Simulation summary

HSE06 on r2SCAN geometries run on a-Ga2O3, Ga atom (bonded to 6 O; 2.43 Å from the defect) at interstitial H (charge +1; as a hydroxyl; nearest metals Ga at 2.4 Å, Ga at 2.4 Å, Ga at 2.5 Å, Ga at 2.5 Å and Ga at 2.6 Å) (remark: such values missed their lab check; a learned potential made the glass) finished: quadrupole coupling C_Q of ⁷¹Ga = -18.9 MHz
LAK on r2SCAN geometries run on amorphous In-Ga-Zn-O (In:Ga:Zn = 3:2:1), Ga atom (bonded to 4 O; to 5 O without the defect; 2.15 Å from the defect) at an O vacancy (charge 0; the missing O was bonded to 1 In and 2 Ga; nearest metals Ga at 1.5 Å, In at 1.9 Å, Ga at 2.2 Å, Ga at 3.4 Å and Ga at 3.5 Å) (remark: such values missed their lab check; a learned potential made the glass) finished: quadrupole coupling C_Q of ⁷¹Ga = -11.0 MHz
HSE06 on r2SCAN geometries run on a-GaZnO (Ga:Zn = 2:1), Ga atom (with a share of the trapped electrons; neighbours O at 1.89, 1.95 and 1.98 Å; nearest metal Ga at 2.64 Å; 1.38 Å from the defect) at an O vacancy (charge 0; the missing O was bonded to 3 Ga; nearest metals Ga at 1.4 Å, Ga at 1.5 Å, Ga at 2.8 Å, Ga at 3.4 Å and Ga at 3.6 Å) (remark: such values missed their lab check; a learned potential made the glass; includes a lasting rearrangement of the glass) finished: quadrupole coupling C_Q of ⁷¹Ga = -23.3 MHz, field-gradient asymmetry η = 0.69
LAK on r2SCAN geometries run on a-InGaO (In:Ga = 1:5), Ga atom (bonded to 5 O; 3.00 Å from the defect) at interstitial H (charge -1; as H on metal; nearest metals Ga at 1.6 Å, Ga at 2.1 Å, In at 2.9 Å, Ga at 3.0 Å and Ga at 3.0 Å) (remark: such values missed their lab check; a learned potential made the glass; usually not the lowest form at this charge) finished: quadrupole coupling C_Q of ⁷¹Ga = -12.3 MHz
HSE06 on r2SCAN geometries run on a-GaZnO (Ga:Zn = 5:1), Ga atom (bonded to 4 O; 2.70 Å from the defect) at interstitial H (charge -1; as H on metal; nearest metals Zn at 1.6 Å, Ga at 1.8 Å, Ga at 2.7 Å, Ga at 2.8 Å and Ga at 2.8 Å) (remark: such values missed their lab check; a learned potential made the glass; usually not the lowest form at this charge) finished: quadrupole coupling C_Q of ⁷¹Ga = 8.6 MHz
HSE06 on r2SCAN geometries run on a-InGaO (In:Ga = 1:2), Ga atom (bonded to 4 O; 3.97 Å from the defect) at an O vacancy (charge 0; the missing O was bonded to 2 In and 1 Ga; nearest metals Ga at 1.6 Å, In at 1.7 Å, In at 2.7 Å, In at 2.9 Å and Ga at 3.4 Å) (remark: such values missed their lab check; a learned potential made the glass) finished: quadrupole coupling C_Q of ⁷¹Ga = 13.9 MHz
HSE06 on r2SCAN geometries run on amorphous In-Ga-Zn oxide (In:Ga:Zn = 1:4:1), Ga atom (neighbours O at 1.87, 1.88 and 1.90 Å; H at 1.59 Å; nearest metal In at 2.97 Å; 1.54 Å from the defect) at an O vacancy holding one H (charge -1; as H on metal; the missing O was bonded to 3 Ga; nearest metals Ga at 1.5 Å, Ga at 2.1 Å, Ga at 2.4 Å, Ga at 3.7 Å and Ga at 3.8 Å) (remark: such values missed their lab check; a learned potential made the glass; metals trap two of the electrons, and in HSE06 such forms are almost never as stable as charge +1) finished: quadrupole coupling C_Q of ⁷¹Ga = 27.2 MHz, field-gradient asymmetry η = 0.89
r2SCAN with semicore states run on a-GaZnO (Ga:Zn = 1:1), Ga atom (bonded to 4 O at 1.81 to 1.92 Å), defect-free, quenched sample 5 (remark: such values missed their lab check; a learned potential made the glass) finished: quadrupole coupling C_Q of ⁷¹Ga = -25.5 MHz